First-principles data

Task: estimate the rev-vdW-DF2 result for the band of the Hf-O stretch of OH bonded to Hf (mixed with the motion of the slab's own bonds; Hf-O stretch of O bonded to Hf and Si; 2 modes per cell) at the reacting site after the step O-HfI3* + H2O → O-HfI2(OH)* + HI (earlier: HfI4 binds at O-H and loses I as HI) on hydroxylated α-cristobalite SiO2(101) (single silanols, 4.9 OH/nm²) (A_cell = 1.6 nm²) (remark: such values missed their lab check in r2SCAN+rVV10; the product may have lower forms; less sure, as it couples to atoms that were held).
Answer: harmonic wavenumber (intensity-weighted mean) 574 cm-1

Q: What does rev-vdW-DF2 give for the band of the antisymmetric Ga-C stretch of CH3 bonded to Ga (one mode per cell) at the reacting site after the step Ga(CH3)3(g) → Ga(CH3)2* + CH3* (at two bonded surface atoms (bare Si and bare Si)) on H-terminated Si(110) (apart from the reaction site) (A_cell = 1.3 nm²) (remark: the product may have lower forms)?
A: The harmonic wavenumber is 544 cm-1.

Task: estimate the DFT-PBEsol result for the band of the Al-N stretch of NH2 bonded to Al (4 modes per cell) at the reacting site after the step N-H* + N-Hf(NH2)3* → (N)2Hf(NH2)2* + NH3 (earlier: HfCl4 binds at N-H and loses Cl as HCl, then NH3 replaces the grafted group's Cl with NH2, releasing HCl (three times)) on AlN(10-10) with all Al on-top sites singly occupied by NH2 and all N on-top sites by H (A_cell = 0.9 nm²) (remark: the product may have lower forms).
Answer: harmonic wavenumber (intensity-weighted mean) 727 cm-1

Task: estimate the rev-vdW-DF2 result for the band of the rock of CH2 bonded to C and N (mixed with the rock of CH3 bonded to C; rock of CH3 bonded to N; the higher in wavenumber of 2 such; one mode per cell) at the reacting site after the step N-Hf(NH2)(NEtMe)2* + NH3 → N-Hf(NH2)2(NEtMe)* + HNEtMe (earlier: Hf(NEtMe)4 binds at N-H and loses NEtMe as HNEtMe, then NH3 replaces the grafted group's NEtMe with NH2, releasing HNEtMe) on β-Si3N4(0001) functionalized with NH2 at 6.0/nm² and NH at 6.0/nm² (A_cell = 1.5 nm²) (remark: such values missed their lab check in r2SCAN+rVV10; the product may have lower forms).
Answer: harmonic wavenumber 1133 cm-1